DFT results

Formula, Symmetry, System, Method, Result, lab value
RbCsHgTe, F-43m, -, DFT-r2SCAN, formation energy -0.91 eV atom⁻¹, -
Ga5P4Sb, I-4m2, -, GW (G0W0 from r2SCAN), calculated bandgap energy 1.56 eV, -
MnCoPtNi, Pmmm, biaxially strained by +0.75% in the (001) plane, MACE-MPA-0 (machine-learned potential), cell volume per atom 13.0 A^3/atom, -
β-Si3N4, P63/m, P = 9 GPa, DFT-r2SCAN, a-axis lattice constant 7.519 angstrom; lattice parameter c 2.876 angstrom; theoretical density 3.309 g/cc; nearest-neighbor distance averaged over all atoms 1.713 angstrom; min. N–1NN distance 1.711 angstrom; longest N bond length in the first coordination shell 1.717 angstrom, "Si3N4 (β, P63/m) at ambient pressure: density = 3.19 g/cm³ (x-ray diffraction); Si3N4 (β, hexagonal, P63/m) at ambient pressure: a = 7.607, c = 2.909 Å"